Computed values

| Compound | Symmetry | Case | Functional | Calculated E_gap [eV] |
|---|---|---|---|---|
| tetragonal SnPb3Te4 | P4/mmm | - | PBEsol0 | 1.32 |
| rhombohedral AlYO3 | R-3c | - | HSE06@PBE | 7.03 |
| Bi2O2Se | I4/mmm | - | HSE06@PBE | 1.21 |
| cubic MnKCsH6(110) surface | F-43m | 6.0 Å film | PBEsol | 2.28 |